When F_O–P_Si in alpha-quartz SiO2 in P3_221, #154 (charge +1, spin 1/2, about C1 symmetry, nucleus: O with 2 Si at 1.61 to 1.62 Å, 3.32 Å from the atom with the most spin) is calculated with DD-PBE0 on HSE06 geometries (remark: this charge is never the stable one), the ¹⁷O isotropic hyperfine coupling constant is -2.91 MHz, the A_dip(¹⁷O) (A∥ = A_iso + 2A_dip) is -1.05 MHz, the ¹⁷O NQCC is -5.41 MHz and the Voronoi spin population of the atom is 0.009 electrons.
When the point defect Ga_Ti in rutile (TiO2) (charge +1, spin 1, about Cs symmetry, nucleus: O with 1 Ga at 2.02 Å and 2 Ti at 2.12 to 2.13 Å, with the most spin, mean of 2 alike) is calculated with HSE06 hybrid DFT, the ¹⁷O isotropic hyperfine coupling constant is -25.4 MHz, the A_dip(¹⁷O) (A∥ = A_iso + 2A_dip) is -65.2 MHz, the ¹⁷O NQCC is -13.8 MHz, the electric field gradient asymmetry parameter is 0.13, the Voronoi spin population of the atom is 0.878 electrons and the integrated s spin density inside the atomic PAW sphere is 0.013 electrons.
We ran HSE06 hybrid DFT on N_O–V_O in sapphire (Al2O3) (charge 0, spin 1/2, about C1 symmetry, nucleus: O with 4 Al at 1.85 to 1.97 Å, 3.26 Å from the atom with the most spin) and found that its ¹⁷O isotropic hyperfine coupling constant is -14.2 MHz, its A_dip(¹⁷O) (A∥ = A_iso + 2A_dip) is -2.96 MHz, its ¹⁷O NQCC is 2.26 MHz, its electric field gradient asymmetry parameter is 0.61, its Voronoi spin population of the atom is 0.022 electrons and its integrated s spin density inside the atomic PAW sphere is 0.002 electrons.
We ran DD-PBE0 on HSE06 geometries on the point defect Al_Hf in ferroelectric orthorhombic HfO2 (charge +1, spin 1, about C1 symmetry, nucleus: O with 3 Hf at 2.02 to 2.20 Å, 2.65 Å from the atom with the most spin) (remark: a lower, rearranged state exists; the electron may be partly the host's own) and found that its ¹⁷O isotropic hyperfine coupling constant is -4.20 MHz, its A_dip(¹⁷O) (A∥ = A_iso + 2A_dip) is -5.23 MHz, its ¹⁷O NQCC is 1.89 MHz and its Voronoi spin population of the atom is 0.060 electrons.
We ran PBEsol on HSE06 geometries on Fe on Hf's site in HfZrO4 in Pc (polar orthorhombic phase, Hf and Zr in alternate (001) planes, charge 0, spin 3, about C1 symmetry, nucleus: O with 1 Fe at 2.07 Å, 1 Hf at 2.11 Å and 2 Zr at 2.13 to 2.25 Å, 2.07 Å from the atom with the most spin) (remark: a lower, rearranged state exists; not a gapped ground state in this method) and found that its ¹⁷O isotropic hyperfine coupling constant is -8.50 MHz, its A_dip(¹⁷O) (A∥ = A_iso + 2A_dip) is -2.68 MHz, its ¹⁷O NQCC is -0.91 MHz and its Voronoi spin population of the atom is 0.116 electrons.
When F_O–V_O in monoclinic ZrO2 in P2_1/c, #14 (charge 0, spin 1/2, on the O site with 4 Zr at a mean 2.21 Å and the O site with 3 Zr at a mean 2.09 Å, about C1 symmetry, nucleus: O with 3 Zr at 2.05 to 2.14 Å, 5.08 Å from the atom with the most spin) is calculated with PBEsol on HSE06 geometries, the ¹⁷O isotropic hyperfine coupling constant is -3.17 MHz, the A_dip(¹⁷O) (A∥ = A_iso + 2A_dip) is -0.64 MHz, the ¹⁷O NQCC is -0.66 MHz and the Voronoi spin population of the atom is 0.006 electrons.
When the point defect Sb_Zn in ZnO (charge +2, spin 1/2, about C3v symmetry, nucleus: O with 1 Sb at 1.99 Å and 3 Zn at 2.08 to 2.10 Å, 1.99 Å from the atom with the most spin, mean of 3 alike) is calculated with HSE06 hybrid DFT (remark: this charge is never the stable one), the ¹⁷O isotropic hyperfine coupling constant is -130 MHz, the A_dip(¹⁷O) (A∥ = A_iso + 2A_dip) is -25.3 MHz, the ¹⁷O NQCC is -3.83 MHz, the electric field gradient asymmetry parameter is 0.14, the Voronoi spin population of the atom is 0.150 electrons and the integrated s spin density inside the atomic PAW sphere is 0.015 electrons.
We ran DD-PBE0 on HSE06 geometries on the point defect V_O in sinoite (Si2N2O) (charge +1, spin 1/2, about Cs symmetry, nucleus: O with 2 Si at 1.62 to 1.63 Å, 4.13 Å from the atom with the most spin, mean of 2 alike) (remark: this charge is never the stable one) and found that its ¹⁷O isotropic hyperfine coupling constant is -1.50 MHz, its A_dip(¹⁷O) (A∥ = A_iso + 2A_dip) is -0.50 MHz, its ¹⁷O NQCC is -5.51 MHz and its Voronoi spin population of the atom is 0.003 electrons.